Formula & Space group & Case & Theory & Remark & Result \\
\hline
a free-standing (101) film of 6 cation layers cut from polar orthorhombic (Pca21) HfO2 & - & polar axis c, bare & HSE06 on r2SCAN+rVV10 geometries & not checked against measurements; it may have no barrier to the lower form; only metastable; the k-mesh can miss a band edge & IE (positive polar face) 5.05 eV; ionization potential (IP) of the negative polar face 7.26 eV; electron affinity of the positive polar surface 1.43 eV; electron affinity (negative polarization face) 3.64 eV; computed bandgap energy (counting any surface states) 3.62 eV \\
aqueous [TeF6(OH)]⁻ & - & pentagonal bipyramidal, singlet & B3LYP-D4/C-PCM with no outer waters & - & harmonic frequency of the highest-energy normal mode 3678 cm-1 \\
alpha-trisilicon tetranitride & - & aluminum interstitial defect & DD-RSH-CAM & - & d_min(Al–N), q = +3 1.93 Å; d_min(Al–N), q = +2 1.96 Å; d_min(Al–N), q = -2 1.84 Å; d_min(Al–N), q = -3 1.82 Å \\
a-InGaZnO (In:Ga:Zn = 5:1:6) & - & O atom (bonded to 2 In and 1 Ga; 3.07 Å from the defect) at an O vacancy holding one H (charge -1; as H on metal; the missing O was bonded to 4 In; nearest metals In at 1.7 Å, In at 2.2 Å, In at 2.3 Å, In at 2.6 Å and In at 3.7 Å) & DFT-r2SCAN & not checked against measurements; a learned potential made the glass; it may ionize in a larger cell; metals trap two of the electrons, and in HSE06 such forms are almost never as stable as charge +1; without the cell's charged background, about 0.2 eV higher per unit of positive charge; with the core hole its sign may differ & O 1s BE shift (initial state only) vs. mean O BE of the defect-free film 0.15 eV; initial-state oxygen 1s core-electron binding energy minus that of the same atom without the defect -0.05 eV \\
reaction H2* → 2 H* on Ru(0001) precovered with 1.3 dmbd per nm² & - & 1.59 nm² cell, dmbd: 2,3-dimethylbutadiene & RPBE//rev-vdW-DF2 & not checked against measurements & surface reaction energy ΔE, each adsorbate in its own cell -0.76 eV \\
solid Sn(Me)Cl3 & - & molecular crystal, space group Pna21 & r2SCAN+rVV10//rev-vdW-DF2 & the same calculation in rev-vdW-DF2 missed its lab check on differences between like compounds & static sublimation energy without vibrational contributions 76.1 kJ mol⁻¹; enthalpy change on sublimation at 298 K 70.6 kJ mol⁻¹ \\
the gas-phase reaction Mn(allyl)2 → Mn(allyl) + allyl & - & - & PBE0-D3(BJ) & a ground state's spin is unsure & minimum Mn-C distance to the leaving ligand in the reactant 2.148 Å; max. Mn-C bond length, leaving ligand in reactant 2.152 Å; total WMBO to the leaving ligand 0.89; net charge on the dissociating ligand in the undissociated reactant from Bader analysis -0.47 e; electronic dissociation energy with fragments kept at their geometries in the reactant 309 kJ mol⁻¹ \\
amorphous Zr2Al2O7 & - & one He atom, at one cell's lowest site, centred 2.19 Å from the nearest atom of the undisturbed glass, closest contact He to O 2.30 Å, at rest & r2SCAN+rVV10 & a learned potential made the glass & Bader effective charge of helium -0.04 e; maximum host-atom displacement 0.16 Å; deformation energy of the glass 0.07 eV \\
wz-Al0.67Sc0.33N with a cation-site In concentration of 12.5% & - & zero stress, single Al26Sc16In6N48 SQS, lowest-energy unconstrained switching path found, 48 f.u. reversed & HSE06 on r2SCAN+rVV10 geometries & - & computed bandgap energy (at the transition state) 3.65 eV \\
Sb on Ge's site in free-standing monolayer GeS (puckered) & - & - & rev-vdW-DF2 & not checked against measurements & formation energy when neutral (from solid Sb and diamond-structure Ge) 1.13 eV \\
amorphous InGaZnO4 & - & O atom (bonded to 2 Ga and 2 Zn; to 2 Ga and 1 Zn without the defect; 3.10 Å from the defect) at an O vacancy holding two H (charge +2; as one H on metal and a hydroxyl; the missing O was bonded to 1 In, 1 Ga and 1 Zn; nearest metals Zn at 1.9 Å, Ga at 2.0 Å, In at 2.5 Å, Ga at 2.7 Å and Ga at 3.1 Å) & LAK on r2SCAN geometries & such values missed their lab check; a learned potential made the glass & ¹⁷O quadrupole coupling constant (C_Q) 2.02 MHz \\
the second transition state in the aqueous oxidation of the Si-H bond of SiH2(GeH3)-H (a cluster model of SiGe) by H2O2 & - & 3 further explicit waters, etchant at 1 mol/L, multistep oxidation; at this point: H-O forms, Si-H breaks and O-O breaks & ωB97M-V/SMD//B3LYP-D4 & - & Wiberg index of the scissile Si–H bond to the leaving group 0.70; IAO charge on the central Si atom 0.71 e; IAO charge on the leaving H -0.14 e \\
HCOOH(a) → HCO(a) + OH(a) on the copper (111) surface & - & - & harmonic transition-state theory on RPBE//rev-vdW-DF2 & - & log10 of the site-normalized backward rate constant in s⁻¹ at unit coverages, 300 °C 8.3; reactive sticking coefficient at 300 °C (log10) -19.7 \\
gas-phase dissociative electron attachment e⁻ + MoO2Me → MoO2⁻ + CH3 & - & - & r2SCAN-D4//ωB97X-D3(BJ) & not checked against measurements & thermodynamic threshold (T = 0 K) 0.93 eV \\
Si32P4O74 model of phosphosilicate glass with one phosphorus atom per eight silicon atoms & - & one Ar atom, site of lowest insertion energy in one supercell, nearest atom of the unperturbed glass 3.31 Å from its center, tightest contact Ar–O 3.32 Å & PBE0-D3(BJ) on r2SCAN+rVV10 geometries & not checked against measurements; the glass is a bond-switching model & energy of solution from the gas phase (negative if energetically favourable) -0.25 eV \\
the gas-phase ion-pair formation e⁻ + SiH3(NHtBu) → SiH3⁻ + NHtBu⁺ (rearranged) + e⁻ & - & - & ωB97M-V//ωB97X-D3(BJ) & not checked against measurements & thermodynamic threshold (T = 0 K) 7.62 eV \\
Fd-3m germanium host with boron impurities at 3.12% occupancy of the Ge site (1.4×10²¹ cm⁻³) & - & periodic dopants in charge state q = 0, undoped lattice parameters from r2SCAN, w/o SOC, CB edge taken as Ec(L) & TASK on r2SCAN geometries & the same calculation in HSE06 missed its lab check & increase in the optical gap ΔEg,opt 0.884 eV; optical effective mass of holes m*_opt 0.303 m_0; unscreened free-carrier plasma energy 2.50 eV \\
abstraction reaction WF6 + SiCl3 → WF5 + SiCl3F in the gas phase & - & - & CCSD(T)//ωB97X-D3(BJ) & the same calculation in ωB97M-V missed its lab check on transition metals' reaction enthalpies; strong spin-orbit coupling is left out & enthalpy of reaction at 298 K -152.0 kJ mol⁻¹ \\
gaseous OsH3 & - & name: osmium trihydride & binary-encounter-Bethe (BEB) theory on Hartree-Fock orbitals with an ωB97M-V threshold & not checked against measurements; Hartree-Fock's electronic state may differ from DFT's & electron-impact total ionization cross section (TICS) at 10 eV 0.177 Å²; electron-impact total ionization cross section (TICS) at 12 eV 0.582 Å²; electron-impact total ionization cross section (TICS) at 15 eV 1.81 Å²; electron-impact total ionization cross section (TICS) at 20 eV 3.82 Å²; electron-impact total ionization cross section (TICS) at 30 eV 6.15 Å²; electron-impact total ionization cross section (TICS) at 50 eV 7.65 Å² \\
wurtzite GaN co-doped with Zn (4.17% of cation sites) and Nb (2.08% of cation sites) & - & zero stress, single Ga45Zn2NbN48 SQS, lowest-energy unconstrained switching path found, 48 f.u. reversed & DFT (LDA) & not checked against measurements & ferroelectric switching barrier 117.1 meV per formula unit \\
free-standing Hf0.5Zr0.5O2 slab (parent phase: monoclinic P21/c, orientation: (-111), cation layers: 5) & - & alternating Hf/Zr layers, coverage of 1 NH3 per 44 Å² surface cell on each side & r2SCAN+rVV10 & not checked against measurements & mean metal–ligand bond distance ⟨d⟩ in metal layer 1 numbered from the surface and averaged over the two faces 2.132 Å; mean metal–ligand bond distance ⟨d⟩ in metal layer 2 numbered from the surface and averaged over the two faces 2.135 Å; mean metal–ligand bond distance ⟨d⟩ in metal layer 3 numbered from the surface and averaged over the two faces 2.135 Å \\
pristine TiN (100) facet & - & C atom (bonded to 2 H, C and S) of intact adsorbed BuSH, adsorbed at a surface density of 0.86 × 10¹⁴ per cm² & r2SCAN on r2SCAN+rVV10 geometries & - & ground-state Bader charge of C -0.07 e \\
Ga-Zn-O in the amorphous phase (Ga:Zn at. ratio 1:2) & - & Ga atom (neighbours O at 1.80, 1.87, 1.88 and 1.88 Å; nearest metal Zn at 2.99 Å; 4.92 Å from the defect) at an O vacancy (charge +1; the missing O was bonded to 3 Ga; nearest metals Ga at 1.6 Å, Ga at 1.9 Å, Ga at 2.4 Å, Zn at 3.5 Å and Zn at 3.7 Å) & DFT-r2SCAN & a learned potential made the glass; this form is never the stable one in HSE06 & local s spin magnetization inside the PAW sphere 0.002 electrons; l = 1 projected spin population in the atom's PAW augmentation sphere 0.003 electrons; spin-up minus spin-down d occupation in the atom's PAW sphere 0.001 electrons \\
gaseous SiCpF2 & - & name: (cyclopentadienyl)difluorosilicon & PBE0-D3(BJ)//ωB97X-D3(BJ) & not checked against measurements & IP_vert 8.85 eV; first adiabatic ionization energy (cation relaxes to a rearranged structure) 6.65 eV; EA_vert 1.13 eV; EA_ad (rearranged anion structure) 2.12 eV; vertical detachment energy of the isomerized anion 2.89 eV \\
Ga-Zn-O in the amorphous phase (Ga:Zn at. ratio 2:1) & - & O atom (bonded to 3 Ga at 1.86 to 1.90 Å), quenched structure 1, no defects & HSE06 on r2SCAN geometries & such values missed their lab check; a learned potential made the glass & ¹⁷O quadrupole coupling constant (C_Q) 5.17 MHz \\
molybdenum (Mo) & Im-3m & substitutional germanium dopant & r2SCAN + defect scattering theory & - & dρ_0/dc (c → 0) 6.60 μΩ cm per at.% \\
am-SiO2 with a surface OH concentration of 4.1 per nm² & - & C atom (in a molecule with no bond to the surface; bonded to H, 2 C and Ru; C-C 1.42 Å, C-Ru 2.22 Å; one of 6 alike) of intact adsorbed (benzene)(1,3-cyclohexadiene)ruthenium, adsorbed at a surface density of 0.69 × 10¹⁴ per cm² & HSE06 ΔSCF on r2SCAN+rVV10 geometries & not checked against measurements; one small patch, and a learned potential made the glass; the surface is metastable, as it has a lower form & core-level C 1s binding-energy shift (relative to C bonded to H, 2 C and Ru in gaseous Ru(C6H6)(chd), 1.42, 1.42 and 2.21 Å from its heavy neighbours) -0.10 eV \\
6-layer stack of H-MoTe2 in AbA BcB AbA BcB AbA BcB stacking & - & atomic planes listed from the bottom, A/B/C for anions and a/b/c for cations & rev-vdW-DF2 & not checked against measurements & out-of-plane distance between the interfacial atomic planes of layers 1 and 2 from the bottom 3.440 Å; out-of-plane distance between the interfacial atomic planes of layers 2 and 3 from the bottom 3.444 Å; out-of-plane distance between the interfacial atomic planes of layers 3 and 4 from the bottom 3.445 Å; out-of-plane distance between the interfacial atomic planes of layers 4 and 5 from the bottom 3.444 Å; out-of-plane distance between the interfacial atomic planes of layers 5 and 6 from the bottom 3.443 Å \\
hydrogenated amorphous silicon carbide (SiC:H) with 42% H (modelled as Si40C44H60) & - & reaction Si-Si + H2O → Si-OH + H-Si of one molecule with one Si-Si bond, mean over 3 typical bonds & PBE0-D3(BJ) on r2SCAN+rVV10 geometries & barely checked against measurements; the glass is a bond-switching model; probably about 0.2 eV too low, to judge by coupled cluster on molecules; many such bonds gave no path & TS energy (relative to the isolated molecule and bare glass) 2.68 eV; transition-state energy above the molecule's lowest state beside the bond 2.92 eV \\
AlI4 on the Al-terminated (110) surface of Al3Ti & - & - & rev-vdW-DF2 & a pose with a barely broken bond is lower; some starts fell apart, so it may be short-lived & d(I_ads–Al_surf), shortest 2.89 Å; longest intra-adsorbate Al-I bond length 2.63 Å \\
Si-doped m-HfO2 (P21/c), 3.12 cat% Si & - & 0 GPa, Hf31SiO64 quasirandom supercell, single configuration & DFT-HSE06 & - & εr^S (static, mean) 16.8; lowest principal clamped static permittivity ε^S 14.3; intermediate principal value of the clamped static dielectric tensor 17.1; highest principal static relative permittivity at constant strain 19.1 \\
gas-phase reaction Ir(Me-amd)(CO)2 → Ir(CO)2 + Me-amd & - & Me-amd: N,N'-dimethylacetamidinate & a collision-limit estimate on ωB97M(2)//PBE0-D3(BJ) with Lindemann falloff & not checked against measurements; spin-orbit coupling is treated only roughly & upper-limit log10 k (k in s⁻¹) at 300 °C with 100 Pa of N2 as bath gas -21.2 \\